Al4PN3 in No. 215, neutral Al self-interstitial, 32-atom cell / DFT-PBE (remark: doubtful) / total magnetic moment per cell 0.161 μ_B / highest spin magnetic moment among all atomic sites 0.007 μ_B
aluminum thiophosphate in No. 112, Sn on the Al site, 1 in 4 / PBEsol+D3(BJ) / total magnetic moment per cell 0.976 μ_B / highest spin magnetic moment among all atomic sites 0.153 μ_B